Calculated properties

## zinc-blende cadmium(II) telluride, (110) surface plane, 9.2 Å film
PBE+D3 results
remark: doubtful: it includes the strain energy of another functional's geometry
surface energy per unit area: 0.35 J m⁻²

## stannic oxide (P3_221), (0001) surface plane, 10.4 Å film
SevenNet-0 (machine-learned potential) results
surface energy per unit area: 0.50 J m⁻²

## NbTaAsP (Imm2), (100) surface plane, 5.1 Å film
RPBE results
remark: doubtful: it includes the strain energy of another functional's geometry
surface energy per unit area: 2.25 J m⁻²

## tetragonal WSi2 (I4/mmm), (100) surface, 4.8 Å film
PBE results
surface energy per unit area: 2.64 J m⁻²

## Pb2SSe (R-3m), (10-10) surface plane, 4.9 Å film
PET-OMAD-S (machine-learned potential) results
surface energy per unit area: 0.32 J m⁻²

## AlCuCo (F-43m), (110) surface plane, 5.8 Å film
LDA results
remark: doubtful: it includes the strain energy of another functional's geometry
surface energy per unit area: 1.71 J m⁻²

## NiAs-type titanium monoarsenide, (11-20) surface plane, 5.4 Å film
PET-OMat-S (machine-learned potential) results
surface energy per unit area: 1.38 J m⁻²

## monteponite (cadmium(II) oxide), (001) surface plane, 11.8 Å film
PBEsol results
surface energy per unit area: 0.68 J m⁻²
measured: CdO (Fm-3m): mean surface energy = 0.5 J/m² (rough surface enthalpy from heat of dissolution of powder, heat of solution calorimetry)